* aluminum magnesium zinc oxide (Al4MgZnO8) (F-43m, No. 216): r²SCAN+D3(BJ) (remark: doubtful: it includes the strain energy of another functional's geometry) alloy formation enthalpy from the Fd-3m parent compounds Al2ZnO4 and Al2MgO4 -1.527 meV/atom